Compound  Symmetry  System  Method  Remark  Total net spin on hafnium atoms [electrons]  Total net spin on lanthanum atoms [electrons]  Total net spin on oxygen atoms [electrons]
HfO$_{2}$ (hafnium oxide)  Pca2$_{1}$, no. 29  vacancy–lanthanum complex (V$_\text{O}$–La$_\text{Hf}$), charge 0, spin 1/2, on the O site with 3 Hf at a mean 2.10 Å, about C1 symmetry  r2SCAN on HSE06 geometries  the electron may be partly the host's own  0.47  0.21  0.32